Calculated properties

According to B3LYP-D4/C-PCM, the aqueous cleavage of the Ga-O bond of Ga(OH)2(H2O)-OIn(OH)2(H2O) (a cluster model of an oxide of In, Ga, Zn or Sn, such as IGZO or ITO) by HCl (3 further explicit waters, etchant at 1 mol/L, its parts already together, a path on which the metal first binds the new group) (remark: this method missed its lab check; rough, as its top isn't a saddle; the metal has fewer neighbors than in many solids, so may react far more easily than its film; the metal may hold too few waters; ωB97M-V's barriers on metals are below measured ones; forms with a further bridge, which can be much lower, were left out) has a Gibbs energy rise at 25 °C (between the two points that set ωB97M-V's barrier) of 19.5 kJ/mol.
At the B3LYP-D4/C-PCM level, the Si-N bond-breaking reaction in wet etching of silicon nitride by aqueous H3PO4 plus H3O⁺ (cluster model Si(NHSiH3)3-NH2) (3 further explicit waters, etchant at 1 mol/L, its parts already together, associative path) (remark: this method missed its lab check; ωB97M-V's Si-N barriers are far below those from measured etch rates) shows a Gibbs energy rise at 25 °C (between the two points that set ωB97M-V's barrier) of 9.3 kJ/mol.
According to B3LYP-D4/C-PCM, the aqueous cleavage of the Si-N bond of Si(NH2)3-NH2 (a cluster model of silicon nitride) by HF with acetic acid (3 further explicit waters, etchant at 1 mol/L, its parts already together, associative path) (remark: this method missed its lab check; ωB97M-V's Si-N barriers are far below those from measured etch rates) has a Gibbs energy rise at 25 °C (between the two points that set ωB97M-V's barrier) of 50.8 kJ/mol.
At the B3LYP-D4/C-PCM level, SiGe cluster model Ge(SiH3)3-H undergoing Ge-H oxidation by H2O2 in water (3 further explicit waters, etchant at 1 mol/L, one-step oxidation) (remark: this method missed its lab check; B3LYP-D4 and ωB97M-V disagree, so the saddle may be misplaced; ωB97M-V's barriers for Ge and SiGe are far above those from measured etch rates) shows a Gibbs energy rise at 25 °C (between the two points that set ωB97M-V's barrier) of 116.0 kJ/mol.
According to B3LYP-D4/C-PCM, the aqueous cleavage of the Si-O bond of Si(C(CH3)3)(OH)2-OSiH3 (a cluster model of a low-k film or a silane's monolayer) by OH⁻ (3 further explicit waters, etchant at 1 mol/L, associative path) (remark: this method missed its lab check) has a Gibbs energy rise at 25 °C (between the two points that set ωB97M-V's barrier) of 86.6 kJ/mol.
At the B3LYP-D4/C-PCM level, the aqueous oxidation of the Si-H bond of Si(BH3⁻)(SiH3)(OH)-H (a cluster model of silicon with boron) by peracetic acid (3 further explicit waters, etchant at 1 mol/L, one-step oxidation) (remark: this method missed its lab check; B3LYP-D4 and ωB97M-V disagree, so the saddle may be misplaced) shows a Gibbs energy rise at 25 °C (between the two points that set ωB97M-V's barrier) of 72.8 kJ/mol.
At the B3LYP-D4/C-PCM level, the aqueous cleavage of the Si-Ge bond of Si(GeH3)F2-GeH3 (a cluster model of SiGe) by OH⁻ (3 further explicit waters, etchant at 1 mol/L, associative path) (remark: this method missed its lab check; rough, as its top isn't a saddle; ωB97M-V's barriers for Ge and SiGe are far above those from measured etch rates) shows a Gibbs energy rise at 25 °C (between the two points that set ωB97M-V's barrier) of 42.0 kJ/mol.
At the B3LYP-D4/C-PCM level, OH⁻-induced splitting of Ga(OH)2(H2O)-NHGa(OH)2(H2O) (GaN model cluster) at its Ga–N bond under aqueous conditions (3 further explicit waters, etchant at 1 mol/L, hydrolysis) (remark: this method missed its lab check; the metal has fewer neighbors than in many solids, so may react far more easily than its film; the metal may hold too few waters; ωB97M-V's barriers on metals are below measured ones; forms with a further bridge, which can be much lower, were left out) shows a Gibbs energy rise at 25 °C (between the two points that set ωB97M-V's barrier) of 68.9 kJ/mol.
At the B3LYP-D4/C-PCM level, the aqueous cleavage of the Si-H bond of Si(SiH3)3-H (a cluster model of silicon) by HF with H3O⁺ (3 further explicit waters, etchant at 1 mol/L, its parts already together, direct path with no adduct) (remark: this method missed its lab check) shows a Gibbs energy rise at 25 °C (between the two points that set ωB97M-V's barrier) of 128.6 kJ/mol.
According to B3LYP-D4/C-PCM, the aqueous cleavage of the Ge-Si bond of GeF3-SiH3 (a cluster model of SiGe) by F⁻ (3 further explicit waters, etchant at 1 mol/L, associative path) (remark: this method missed its lab check; ωB97M-V's barriers for Ge and SiGe are far above those from measured etch rates) has a Gibbs energy rise at 25 °C (between the two points that set ωB97M-V's barrier) of 177.0 kJ/mol.
At the B3LYP-D4/C-PCM level, the aqueous cleavage of the Si-N bond of Si(NH2)2F-NHSiH3 (a cluster model of silicon nitride) by water (helped by ethylenediamine) (3 further explicit waters, etchant at 1 mol/L, associative path) (remark: this method missed its lab check; probably overstates the barrier, as another protonated group would leave first; ωB97M-V's Si-N barriers are far below those from measured etch rates) shows a Gibbs energy rise at 25 °C (between the two points that set ωB97M-V's barrier) of 52.7 kJ/mol.
According to B3LYP-D4/C-PCM, the reaction in which aqueous peracetic acid oxidizes the silicon–hydrogen bond of the SiH(GeH3)F-H cluster model for SiGe (3 further explicit waters, etchant at 1 mol/L, multistep oxidation) (remark: this method missed its lab check) has a Gibbs energy rise at 25 °C (between the two points that set ωB97M-V's barrier) of 75.2 kJ/mol.
At the B3LYP-D4/C-PCM level, H3PO4-induced Si–O scission of Si(NH2)2(OH)-OSiH3 (SiON cluster model) in water (3 further explicit waters, etchant at 1 mol/L, associative path) (remark: this method missed its lab check; probably overstates the barrier, as another protonated group would leave first; a lower path may exist) shows a Gibbs energy rise at 25 °C (between the two points that set ωB97M-V's barrier) of 88.0 kJ/mol.
According to B3LYP-D4/C-PCM, the aqueous cleavage of the Si-N bond of Si(NH2)3-N(SiH3)2 (a cluster model of silicon nitride) by NH2OH (by its O) (3 further explicit waters, etchant at 1 mol/L, associative path) (remark: this method missed its lab check; ωB97M-V's Si-N barriers are far below those from measured etch rates) has a Gibbs energy rise at 25 °C (between the two points that set ωB97M-V's barrier) of 71.9 kJ/mol.
According to B3LYP-D4/C-PCM, the Si(OH)2F-SiH3 + CH3CO3H reaction (aqueous Si-Si oxidation, cluster model of Si) (3 further explicit waters, etchant at 1 mol/L, multistep oxidation) (remark: this method missed its lab check) has a Gibbs energy rise at 25 °C (between the two points that set ωB97M-V's barrier) of 45.8 kJ/mol.
At the B3LYP-D4/C-PCM level, Ge–N bond cleavage in Ge(OH)3-NHGe(OH)3 (a cluster model of an oxidized germanium nitride surface) by OH⁻ in aqueous solution (3 further explicit waters, etchant at 1 mol/L, associative path) (remark: this method missed its lab check) shows a Gibbs energy rise at 25 °C (between the two points that set ωB97M-V's barrier) of 19.1 kJ/mol.
According to B3LYP-D4/C-PCM, the aqueous cleavage of the Si-O bond of Si(OH)2F-OSi(OH)3 (a cluster model of SiO2) by water (helped by acetic acid) (3 further explicit waters, etchant at 1 mol/L, associative path) (remark: this method missed its lab check) has a Gibbs energy rise at 25 °C (between the two points that set ωB97M-V's barrier) of 66.5 kJ/mol.
At the B3LYP-D4/C-PCM level, the aqueous cleavage of the Si-N bond of Si(NH2)3-NHSi(CH3)3 (a cluster model of SiCN) by HF with H3O⁺ (3 further explicit waters, etchant at 1 mol/L, its parts already together, associative path) (remark: this method missed its lab check; probably overstates the barrier, as another protonated group would leave first; ωB97M-V's Si-N barriers are far below those from measured etch rates) shows a Gibbs energy rise at 25 °C (between the two points that set ωB97M-V's barrier) of 56.0 kJ/mol.
At the B3LYP-D4/C-PCM level, the aqueous oxidation of the Si-Si bond of Si(SiH3)(OH)2-SiH3 (a cluster model of silicon) by H2SO5 (3 further explicit waters, etchant at 1 mol/L, its parts already together, one-step oxidation) (remark: this method missed its lab check; B3LYP-D4 and ωB97M-V disagree, so the saddle may be misplaced) shows a Gibbs energy rise at 25 °C (between the two points that set ωB97M-V's barrier) of 88.6 kJ/mol.
According to B3LYP-D4/C-PCM, the aqueous oxidation of the Si-Ge bond of SiH(GeH3)(SiH3)-GeH3 (a cluster model of SiGe) by peracetic acid (3 further explicit waters, etchant at 1 mol/L, one-step oxidation) (remark: this method missed its lab check; ωB97M-V's barriers for Ge and SiGe are far above those from measured etch rates) has a Gibbs energy rise at 25 °C (between the two points that set ωB97M-V's barrier) of 108.4 kJ/mol.
At the B3LYP-D4/C-PCM level, the aqueous cleavage of the Si-O bond of Si(CH3)3-OSiH3 (a cluster model of a low-k organosilicate) by H2O2 (keeping its O-O bond) (3 further explicit waters, etchant at 1 mol/L, associative path) (remark: this method missed its lab check) shows a Gibbs energy rise at 25 °C (between the two points that set ωB97M-V's barrier) of 145.4 kJ/mol.
According to B3LYP-D4/C-PCM, the aqueous cleavage of the Si-O bond of Si(OH)2-O in the ring Si(OH)2O(Si(OH)2O)2 (a cluster model of strained SiO2) by HF with H3O⁺ (3 further explicit waters, etchant at 1 mol/L, its parts already together, associative path) (remark: this method missed its lab check) has a Gibbs energy rise at 25 °C (between the two points that set ωB97M-V's barrier) of 42.1 kJ/mol.
At the B3LYP-D4/C-PCM level, HF2⁻-induced splitting of Ge(SiH3)(OH)2-SiH3 (SiGe model cluster) at its Ge–Si bond under aqueous conditions (4 further explicit waters, etchant at 1 mol/L, direct path with no adduct) (remark: this method missed its lab check; ωB97M-V's barriers for Ge and SiGe are far above those from measured etch rates) shows a Gibbs energy rise at 25 °C (between the two points that set ωB97M-V's barrier) of 133.5 kJ/mol.
At the B3LYP-D4/C-PCM level, the oxidation of the Si-Si linkage in SiH2(SiH3)-SiH3 (a molecular model of silicon) in aqueous media with Br2 as the oxidant (3 further explicit waters, etchant at 1 mol/L, one-step oxidation) (remark: this method missed its lab check; a lower path may exist) shows a Gibbs energy rise at 25 °C (between the two points that set ωB97M-V's barrier) of 68.9 kJ/mol.
According to B3LYP-D4/C-PCM, the wet-etch step in which aqueous F⁻ breaks the Si-H bond on silicon (modeled as the cluster Si(SiH3)F2-H) (3 further explicit waters, etchant at 1 mol/L, associative path) (remark: this method missed its lab check) has a Gibbs energy rise at 25 °C (between the two points that set ωB97M-V's barrier) of 84.7 kJ/mol.
At the B3LYP-D4/C-PCM level, the aqueous cleavage of the Si-O bond of C6H18O3Si3 (SMILES C[Si]1(C)O[Si](C)(C)[O:2][Si:1](C)(C)O1, between its mapped atoms) by acid hydrolysis with H3O⁺ (3 further explicit waters, etchant at 1 mol/L, associative path) (remark: this method missed its lab check; probably too high, as the hydronium must stay beside the bond) shows a Gibbs energy rise at 25 °C (between the two points that set ωB97M-V's barrier) of 91.6 kJ/mol.
At the B3LYP-D4/C-PCM level, the aqueous cleavage of the Ga-O bond of [Ga(OH)3-OSi(OH)3]⁻ (a cluster model of a silicate of Ga) by acid hydrolysis with H3O⁺ (3 further explicit waters, etchant at 1 mol/L, hydrolysis) (remark: this method missed its lab check; the metal has fewer neighbors than in many solids, so may react far more easily than its film; the metal may hold too few waters; ωB97M-V's barriers on metals are below measured ones; forms with a further bridge, which can be much lower, were left out) shows a Gibbs energy rise at 25 °C (between the two points that set ωB97M-V's barrier) of 42.6 kJ/mol.
At the B3LYP-D4/C-PCM level, the aqueous reaction of HF with Si(NH2)F2–NHSiH3 (a molecular model of silicon nitride) to cleave the Si–N linkage (3 further explicit waters, etchant at 1 mol/L, associative path) (remark: this method missed its lab check; ωB97M-V's Si-N barriers are far below those from measured etch rates) shows a Gibbs energy rise at 25 °C (between the two points that set ωB97M-V's barrier) of 42.1 kJ/mol.
According to B3LYP-D4/C-PCM, Si-Si bond cleavage in Si(SiH3)F2-SiH3 (a cluster model of silicon) by HF in aqueous solution (no further explicit waters, etchant at 1 mol/L, direct path with no adduct) (remark: this method missed its lab check) has a Gibbs energy rise at 25 °C (between the two points that set ωB97M-V's barrier) of 174.7 kJ/mol.
According to B3LYP-D4/C-PCM, neutral aqueous hydrolysis of Si(CH3)3–NHSiH3 (a cluster mimicking SiCN) at the Si–N bond (3 further explicit waters, in pure water, direct path with no adduct) (remark: this method missed its lab check; ωB97M-V's Si-N barriers are far below those from measured etch rates) has a Gibbs energy rise at 25 °C (between the two points that set ωB97M-V's barrier) of 121.2 kJ/mol.
At the B3LYP-D4/C-PCM level, the aqueous cleavage of the Si-O bond of SiF3-OSi(CH3)3 (a cluster model of a silylated oxide or low-k film) by HF (3 further explicit waters, etchant at 1 mol/L, associative path) (remark: this method missed its lab check) shows a Gibbs energy rise at 25 °C (between the two points that set ωB97M-V's barrier) of 36.9 kJ/mol.
According to B3LYP-D4/C-PCM, the cleavage of the Si–H bond in SiH2(SiH3)-H (Si cluster model) by aqueous HF2⁻ (3 further explicit waters, etchant at 1 mol/L, associative path) (remark: this method missed its lab check) has a Gibbs energy rise at 25 °C (between the two points that set ωB97M-V's barrier) of 89.9 kJ/mol.